DFT results

We ran PBEsol+DMFT on Au_{Ni} in cubic MnNi2Zn in No. 225 (1 in 16) and found that its largest screened d-shell local moment in the paramagnetic phase is 3.463 Bohr magnetons and its max. instantaneous d moment is 3.616 Bohr magnetons. We ran BEEF-vdW on tetragonal YRh2GaSi (100) in No. 129 (8.1 Å film) (remark: doubtful) and found that its N(E) within ~0.2 eV of E_F is 0.547 states/eV per atom. When Fe_{Ag} in γ-CuTi-type TiAg (1 in 16) is calculated with MACE-MPA-0 (machine-learned potential), the energy of substitution is 1.09 eV. When Sn_{Te} in 1T-niobium(IV) telluride in No. 164 (25% Sn) is calculated with r2SCAN+D3(BJ), the N(E) within ~0.4 eV of E_F is 0.560 states/eV per atom.